Calculated properties

We ran B3LYP-D4/C-PCM on Si-C bond rupture in the SiF3-C6H5 model cluster by HF(aq), representing a pristine or plasma-processed low-k film (associative pathway, 3 additional explicit waters, etchant concentration 1 mol/L) (remark: this method missed its lab check) and found that its free-energy increase ΔG at 25 °C between the two states identified by ωB97M-V as setting the barrier is 113.1 kJ/mol.
We ran B3LYP-D4/C-PCM on the aqueous cleavage of the Si-Ge bond of Si(OH)2-Ge on an edge of a ten-atom cage cut from silicon and capped with H, as on a (100) face, with Si elsewhere (a cluster model of SiGe) by HF2⁻ (associative pathway, 3 additional explicit waters, etchant concentration 1 mol/L) (remark: this method missed its lab check; ωB97M-V's barriers for Ge and SiGe are far above those from measured etch rates) and found that its free-energy increase ΔG at 25 °C between the two states identified by ωB97M-V as setting the barrier is 55.0 kJ/mol.
When aqueous-phase oxidation of the Ge-Ge bond of GeH(OH)2-GeH3 (Ge cluster model) by H2O2 + HF (3 extra explicit H2O, preassociated etchant at 1 mol/L, multistep oxidation) is calculated with B3LYP-D4/C-PCM (remark: this method missed its lab check; ωB97M-V's barriers for Ge and SiGe are far above those from measured etch rates), the free-energy increase ΔG at 25 °C between the two states identified by ωB97M-V as setting the barrier is 102.1 kJ/mol.
When Zr silicate Zr-O scission by HF2⁻ (Zr(OSiH3)2(OH)-OSiH3 cluster, aqueous phase) (plus 3 explicit H2O, etchant conc. 1 M, route beginning with attachment of the incoming group to the metal) is calculated with B3LYP-D4/C-PCM (remark: this method missed its lab check; another path, with a much lower barrier, may be taken instead; the metal has fewer neighbors than in many solids, so may react far more easily than its film; the metal may hold too few waters; ωB97M-V's barriers on metals are below measured ones; forms with a further bridge, which can be much lower, were left out), the free-energy increase ΔG at 25 °C between the two states identified by ωB97M-V as setting the barrier is 57.6 kJ/mol.
We ran B3LYP-D4/C-PCM on the wet-etch step in which HF in water breaks the Si-O bond of the SiO2 cluster model SiF3-OSiH3 (associative pathway, 6 additional explicit waters, etchant concentration 1 mol/L) (remark: this method missed its lab check; rough, as its top isn't a saddle) and found that its free-energy increase ΔG at 25 °C between the two states identified by ωB97M-V as setting the barrier is 33.8 kJ/mol.
When the wet-etch step in which H3PO4 in water breaks the Si-O bond of the SiO2 cluster model Si(OSiH3)(OH)2-OSiH3 (associative pathway, 2 additional explicit waters, etchant concentration 1 mol/L) is calculated with B3LYP-D4/C-PCM (remark: this method missed its lab check), the free-energy increase ΔG at 25 °C between the two states identified by ωB97M-V as setting the barrier is 67.3 kJ/mol.
When the aqueous cleavage of the Si-O bond of Si(OH)2F-OH by HF with HCl (3 further explicit waters, etchant at 1 mol/L, its parts already together, associative path) is calculated with B3LYP-D4/C-PCM (remark: this method missed its lab check), the free-energy increase ΔG at 25 °C between the two states identified by ωB97M-V as setting the barrier is 43.8 kJ/mol.
When the aqueous cleavage of the Si-N bond of Si(NH2)2(OH)-NHSiH3 (a cluster model of silicon nitride) by HF (4 further explicit waters, etchant at 1 mol/L, associative path) is calculated with B3LYP-D4/C-PCM (remark: this method missed its lab check; probably overstates the barrier, as another protonated group would leave first; ωB97M-V's Si-N barriers are far below those from measured etch rates), the free-energy increase ΔG at 25 °C between the two states identified by ωB97M-V as setting the barrier is 54.1 kJ/mol.
We ran B3LYP-D4/C-PCM on the aqueous cleavage of the Sn-O bond of Sn(CH3)(OH)2-OSn(OH)2CH3 (a cluster model of a tin-oxo resist) by H2PO4⁻ (3 further explicit waters, etchant at 1 mol/L, a path on which the metal first binds the new group) (remark: this method missed its lab check; rough, as its top isn't a saddle; the metal has fewer neighbors than in many solids, so may react far more easily than its film; the metal may hold too few waters; ωB97M-V's barriers on metals are below measured ones; forms with a further bridge, which can be much lower, were left out) and found that its free-energy increase ΔG at 25 °C between the two states identified by ωB97M-V as setting the barrier is 34.9 kJ/mol.
We ran B3LYP-D4/C-PCM on aqueous-phase oxidation of the Si-Si bond of SiH3-SiH3 (Si cluster model) by HO2⁻ (6 additional explicit water molecules, 1 M etchant, stepwise oxidation) (remark: this method missed its lab check) and found that its free-energy increase ΔG at 25 °C between the two states identified by ωB97M-V as setting the barrier is 66.8 kJ/mol.
We ran B3LYP-D4/C-PCM on Sc–O bond cleavage in Sc(OH)F(H2O)-OSc(OH)2(H2O) (a cluster model of Sc2O3) by HF together with H3O⁺ in aqueous solution (3 extra explicit H2O, [preassociated etchant] = 1 M, via initial coordination of the entering group to the metal) (remark: this method missed its lab check; another path, with a much lower barrier, may be taken instead; the metal has fewer neighbors than in many solids, so may react far more easily than its film; the metal may hold too few waters; ωB97M-V's barriers on metals are below measured ones; forms with a further bridge, which can be much lower, were left out) and found that its free-energy increase ΔG at 25 °C between the two states identified by ωB97M-V as setting the barrier is 48.8 kJ/mol.
We ran B3LYP-D4/C-PCM on the oxidation of the Ge-Si linkage of the cluster GeH(SiH3)2-SiH3, modelling SiGe, by aqueous CH₃COOOH in the presence of HF (one-step oxidation mechanism, with 3 additional explicit waters, etchant as a preformed complex at 1 M) (remark: this method missed its lab check; ωB97M-V's barriers for Ge and SiGe are far above those from measured etch rates) and found that its free-energy increase ΔG at 25 °C between the two states identified by ωB97M-V as setting the barrier is 106.9 kJ/mol.